First-principles data

Ca2ZrTiSi2O10 [P-1], Nb on Ti's site, in the growth that favours it most; r2SCAN with HSE06 band edges (remark: further charges may be stable); formation energy with Fermi level at valence band top (charge +1) -3.73 eV; formation energy with Fermi level at valence band top (charge 0) 0.40 eV
monoclinic Hf$_3$SnO$_8$ [P2], aluminum on the hafnium site, 1c position, (x, y, z) = (0.5, 0.5, 0), growth chemical potentials minimizing the defect's E$_{form}$; r2SCAN with HSE06 band edges; formation energy with Fermi level at valence band top (charge 0) 2.03 eV; formation energy with Fermi level at valence band top (charge -1) 3.52 eV
MgSe2O5 [Pbcn], V on Mg's site, in the growth that favours it most; r2SCAN with HSE06 band edges; formation energy with Fermi level at valence band top (charge +3) -1.73 eV; formation energy with Fermi level at valence band top (charge +2) -1.76 eV; formation energy with Fermi level at valence band top (charge +1) -0.82 eV; formation energy with Fermi level at valence band top (charge 0) 1.91 eV; formation energy with Fermi level at valence band top (charge -1) 5.63 eV; formation energy with Fermi level at valence band top (charge -2) 8.73 eV
α-NaFeO2-type SrHfN2 [R-3m], Hf on Sr's site, in the growth that favours it most; r2SCAN with HSE06 band edges (remark: further charges may be stable); formation energy with Fermi level at valence band top (charge +1) -1.09 eV; formation energy with Fermi level at valence band top (charge 0) 0.10 eV
triclinic ordered Hf$_{0.875}$Ti$_{0.125}$O$_2$ [P1], fluorine on the oxygen site, 1a site at x = 0.35, y = 0.71, z = 0.39, growth conditions giving the lowest defect formation energy; r2SCAN with HSE06 band edges (remark: further charges may be stable); formation energy with Fermi level at valence band top (charge 0) 0.58 eV
tetragonal ordered PbZr$_{0.25}$Ti$_{0.75}$O$_3$ [I4mm], aluminum on the titanium site, Wyckoff site 4b, x = 0, y = 0.5, z = 0.27, growth conditions minimizing the defect formation energy; r2SCAN with HSE06 band edges (remark: further charges may be stable); formation energy with Fermi level at valence band top (charge 0) 1.60 eV
orthorhombic distrontium stannate [Cmce], oxygen interstitial, at the allowed chemical potentials that minimize its formation energy; r2SCAN with HSE06 band edges (remark: further charges may be stable); formation energy with Fermi level at valence band top (charge +2) 0.58 eV; formation energy with Fermi level at valence band top (charge +1) 0.60 eV
YAP (yttrium monoaluminate), europium on the yttrium site, at the allowed chemical potentials that minimize its formation energy; r2SCAN with HSE06 band edges; formation energy with Fermi level at valence band top (charge 0) 0.12 eV
orthorhombic ordered Ba$_{0.25}$Sr$_{0.75}$O [Cmmm], lanthanum on the barium site, at the allowed chemical potentials that minimize its formation energy; r2SCAN with HSE06 band edges (remark: further charges may be stable); formation energy with Fermi level at valence band top (charge +1) -3.73 eV; formation energy with Fermi level at valence band top (charge 0) 0.43 eV
monoclinic Ag$_6$W$_3$O$_8$(TeO$_3$)$_4$ [C2/c], manganese on the tellurium site, 8f site at (0.08, 0.36, 0.04), in equilibrium with the host's decomposition products; r2SCAN with HSE06 band edges; formation energy with Fermi level at valence band top (charge +3) 0.37 eV; formation energy with Fermi level at valence band top (charge +2) 0.70 eV; formation energy with Fermi level at valence band top (charge +1) 1.41 eV; formation energy with Fermi level at valence band top (charge 0) 2.22 eV; formation energy with Fermi level at valence band top (charge -1) 4.02 eV
Na2MgSi5O12 [P2/c], Si on Mg's site, in the growth that favours it most; r2SCAN with HSE06 band edges (remark: further charges may be stable); formation energy with Fermi level at valence band top (charge +1) -0.75 eV
monoclinic V$_2$O$_3$(SeO$_4$)$_2$ [C2/c], chlorine on the oxygen site, 8f site at (0.15, 0.12, 0.91), in equilibrium with the host's decomposition products; r2SCAN with HSE06 band edges; formation energy with Fermi level at valence band top (charge +1) -0.09 eV
BaSbO(BO3) [Pnma], Sn on Sb's site, in the growth that favours it most; r2SCAN with HSE06 band edges (remark: further charges may be stable); formation energy with Fermi level at valence band top (charge +1) -0.07 eV
tetragonal ordered Hf$_{0.75}$Ti$_{0.25}$O$_2$ [I$\bar{4}$2m], niobium on the hafnium site, 4d position, fractional coordinates 0, 0.5, 0.25, optimal growth conditions for forming this defect; r2SCAN with HSE06 band edges (remark: further charges may be stable); formation energy with Fermi level at valence band top (charge +1) -3.49 eV; formation energy with Fermi level at valence band top (charge 0) 0.58 eV; formation energy with Fermi level at valence band top (charge -1) 5.05 eV
orthorhombic W$_2$O$_3$(PO$_4$)$_2$ [Pnma], niobium on the tungsten site, 4c position, (x, y, z) = (0.2, 0.25, 0.6), growth chemical potentials minimizing the defect's E$_{form}$; r2SCAN with HSE06 band edges; formation energy with Fermi level at valence band top (charge +2) -0.18 eV; formation energy with Fermi level at valence band top (charge 0) 2.16 eV; formation energy with Fermi level at valence band top (charge -1) 3.71 eV
triclinic C$_{12}$H$_{10}$Dy$_2$O$_{16}$ [P$\bar{1}$], sulfur on the oxygen site, 2i site at (0.19, 0.44, 0.43), in equilibrium with the host's decomposition products; r2SCAN+rVV10 with HSE06 band edges; formation energy with Fermi level at valence band top (charge +1) 0.20 eV